Cu2MgO4 (I41/a) by r²SCAN → mean longitudinal polar phonon 40 meV
alpha-CuNb2O6, T = 300 K by r²SCAN → lattice thermal conductivity (a) 5.7 W/(m K), lattice thermal conductivity (b) 2.8 W/(m K), lattice thermal conductivity (c) 3.6 W/(m K)
FeSi-type OsSi (P213), at 600 K by r²SCAN → frequency below which heat is carried in 100 nm grains (50%) 83 cm-1, frequency below which heat is carried in 100 nm grains (90%) 174 cm-1
Mo2TeSe3 (#156) by r²SCAN+rVV10 (remark: without LO-TO splitting) → top optical phonon 348 cm-1
CsHgBr3 (#152) by r²SCAN + spin-orbit coupling → undoped Seebeck coefficient (a, 900 K) -673 μV/K, undoped Seebeck coefficient (c, 900 K) -745 μV/K
pyrite-type SnO2 (#205), p-type transport by r²SCAN + spin-orbit coupling → highest power factor over relaxation time (300 K) 47 ×10¹⁰ W/(m K² s), highest power factor over relaxation time (600 K) 59 ×10¹⁰ W/(m K² s), highest power factor over relaxation time (900 K) 61 ×10¹⁰ W/(m K² s)
CaCdGe (#189) by r²SCAN + spin-orbit coupling (remark: The undoped crystal's own electrons and holes change the coefficient by 10 μV/K or more up to 10²⁰ per cm³ at 300 K, up to 10²⁰ at 600 K and up to 10²⁰ at 900 K, and the second set's often at heavier doping and lower temperature too. Those values, of which some even have their sign reversed, hang on the overlap, and on giving electrons and holes the same relaxation time. r2SCAN can close a real gap. HSE06 gives these bands no gap) → undoped Seebeck coefficient (a, 300 K) -32 μV/K, undoped Seebeck coefficient (a, 600 K) -94 μV/K, undoped Seebeck coefficient (a, 900 K) -108 μV/K, undoped Seebeck coefficient (c, 300 K) -11 μV/K, undoped Seebeck coefficient (c, 600 K) -33 μV/K, undoped Seebeck coefficient (c, 900 K) -45 μV/K
BaSn2O3 (#63) by r²SCAN (remark: without LO-TO splitting) → top optical phonon 633 cm-1
ZnSc2GeO6 (#146) by HSE → electronic permittivity 3.98, refractive index 2.00, birefringence 0.041, reflectance below the gap 0.110, electronic polarisability 12.8 Å³ per formula unit
BaY2PdO5 (#127), T = 600 K by r²SCAN → frequency below which heat is carried in 100 nm grains (50%) 87 cm-1, frequency below which heat is carried in 100 nm grains (90%) 430 cm-1
NiGeO3 (#148) by r²SCAN+U → mean phonon frequency (Ni) 227 cm-1, mean phonon frequency (Ge) 286 cm-1, mean phonon frequency (O) 504 cm-1
Ag2BiScS4 (#10), electron transport by HSE06 + spin-orbit coupling → Seebeck coefficient at 600 K (doping 1e+18 per cm³) -585 μV/K, Seebeck coefficient at 600 K (doping 1e+19 per cm³) -390 μV/K, Seebeck coefficient at 600 K (doping 1e+20 per cm³) -218 μV/K, Seebeck coefficient at 600 K (doping 1e+21 per cm³) -97 μV/K
spinel ZnSc2S4 by HSE → electronic permittivity 6.15, refractive index 2.48, birefringence 0.000, reflectance below the gap 0.181, electronic polarisability 21.8 Å³ per formula unit
AlSiP (P3m1) by r²SCAN + spin-orbit coupling → undoped conductivity over relaxation time (a, 600 K) 5e-05 ×10¹⁸ per Ω m s, undoped conductivity over relaxation time (a, 900 K) 0.0059 ×10¹⁸ per Ω m s, undoped conductivity over relaxation time (c, 600 K) 3.1e-05 ×10¹⁸ per Ω m s, undoped conductivity over relaxation time (c, 900 K) 0.0038 ×10¹⁸ per Ω m s
Bi2S6O21 (P-1), holes by r²SCAN + spin-orbit coupling (remark: The holes are so heavy that they may hop rather than move in bands, which the calculation assumes) → Seebeck coefficient at 300 K (doping 1e+18 per cm³) 721 μV/K, Seebeck coefficient at 300 K (doping 1e+19 per cm³) 522 μV/K, Seebeck coefficient at 300 K (doping 1e+20 per cm³) 324 μV/K, Seebeck coefficient at 300 K (doping 1e+21 per cm³) 134 μV/K
8H-ZnS by r²SCAN → electron Frohlich coupling 0.534, electron polaron binding 23 meV, electron polaron mass 0.22 m_e, mean longitudinal polar phonon 42 meV